DFT results

When a free-standing 2.48 nm thick (010) film of ZrSi2 (space group Cmcm) (16 atomic layers, both faces Si-terminated and cut 2.14 Å above the next Zr layer) is calculated with PBEsol on rescaled r²SCAN geometries (remark: not checked against measurements), the formation energy per atom relative to the bulk compound at 0 K (chemical potential of excess atoms taken from silicon in the diamond structure) is 0.157 eV per atom and the nominal-area surface energy γ (0 K, excess atoms at the chemical potential of bulk Si in the diamond structure) is 1.89 J/m².
We ran PBE0-D3(BJ)/SMD//B3LYP-D4 with 12 explicit outer waters on the aqueous equilibrium [Hg(C3H3O4)(OH)(H2O)2] + C3H2O4²⁻ ⇌ [Hg(C3H2O4)2(H2O)2]²⁻ + H2O (ligand, in any protonation state: malonate) (remark: the same calculation in ωB97M-V/SMD missed its lab check; the method's mean absolute error on like measurements is 3.3 log units) and found that its log10 of the association constant at 25 °C is 0.8.
We ran PBEsol with a finer k-mesh on r²SCAN+rVV10 geometries on a shorted capacitor of polar (Pca21) Hf0.5Zr0.5O2 (111) between Pt(111) electrodes (6 cation planes thick, ordered alloy, fcc Pt strained to fit the film, abrupt single-domain model, polarization counted from cubic fluorite, with Ta in place of all the outermost cations and 1/2 O added for each outermost cation at its top interface, polarized away from the top interface) (remark: the same calculation in HSE06 missed its lab check; an electrode reconstructed) and found that its φ<sub>Bn</sub> at the interface where P points from the electrode into the film is 1.58 eV, its Schottky barrier for electrons Φ<sub>Bn</sub> (P toward the contact) is 2.06 eV, its hole injection barrier at the electrode from which the polarization points away is 2.40 eV and its hole Schottky barrier height with polarization pointing toward the interface is 1.92 eV.
When the elementary step Al(CH<sub>3</sub>)<sub>2</sub>ClI* → Al(CH<sub>3</sub>)<sub>2</sub>I* + Cl* on D0₂₃-type ZrAl<sub>3</sub>(110) with Al termination is calculated with RPBE//rev-vdW-DF2, the intrinsic activation energy of the surface step, from the adsorbed reactant is 0.61 eV.